Formula  Symmetry  System  Theory  Remark  Result
NbS2F2  P-1  at 300 K  r2SCAN+rVV10  -  phonon thermal conductivity (κ_ph) 13 W/m·K; κ_L (isotopically pure) 13 W/m·K; lattice thermal conductivity at a grain size of 100 nm 7.4 W/m·K; lattice thermal diffusivity α_L 6.4 mm²/s; isochoric heat capacity per unit volume 2.08 MJ/(m³ K); anharmonic phonon line width in % of frequency (heat-capacity-weighted average) 1.1
PdSiS3  C2/m  at 600 K  r2SCAN+rVV10  -  lattice thermal conductivity (κ_l) along [100] 0.69 W/m·K; lattice thermal conductivity along [010] 23 W/m·K; κ_L,c 0.96 W/m·K
monoclinic ScAsO3  C2/c  at 600 kelvin  r²SCAN  -  lattice thermal conductivity (κ_l) along [100] 3.2 W/m·K; lattice thermal conductivity along [010] 2.0 W/m·K; κ_L,c 3.4 W/m·K
monoclinic AuRbCsSb  P2_1/m  at 300 kelvin  r2SCAN+rVV10  -  phonon thermal conductivity (κ_ph) 0.45 W/m·K; κ_L (isotopically pure) 0.45 W/m·K; lattice thermal conductivity at a grain size of 100 nm 0.38 W/m·K; lattice thermal diffusivity α_L 0.42 mm²/s; isochoric heat capacity per unit volume 1.06 MJ/(m³ K); anharmonic phonon line width in % of frequency (heat-capacity-weighted average) 4.9
cubic SnCr4Se8  F-43m  at 300 kelvin  r²SCAN  metallic, and in good metals electrons carry most of the heat; the lattice part leaves out scattering by electrons, so may be too high  phonon thermal conductivity (κ_ph) 7.0 W/m·K; κ_L (isotopically pure) 7.1 W/m·K; lattice thermal conductivity at a grain size of 100 nm 3.4 W/m·K; lattice thermal diffusivity α_L 4.2 mm²/s; isochoric heat capacity per unit volume 1.66 MJ/(m³ K); anharmonic phonon line width in % of frequency (heat-capacity-weighted average) 0.84
monoclinic YAsP4  P2_1/m  at 300 kelvin  r²SCAN  -  phonon thermal conductivity (κ_ph) 8.1 W/m·K; κ_L (isotopically pure) 8.1 W/m·K; lattice thermal conductivity at a grain size of 100 nm 4.5 W/m·K; lattice thermal diffusivity α_L 4.8 mm²/s; isochoric heat capacity per unit volume 1.70 MJ/(m³ K); anharmonic phonon line width in % of frequency (heat-capacity-weighted average) 0.81
trigonal Dy2O2CN2  P-3m1  at 600 kelvin  r²SCAN  -  lattice thermal conductivity (κ_l) along [100] 4.9 W/m·K; lattice thermal conductivity along [010] 4.9 W/m·K; κ_L,c 3.0 W/m·K
hexagonal BaI2  P-62m  at 300 kelvin  r2SCAN+rVV10  -  lattice thermal conductivity (κ_l) along [100] 0.37 W/m·K; lattice thermal conductivity along [010] 0.37 W/m·K; κ_L,c 0.47 W/m·K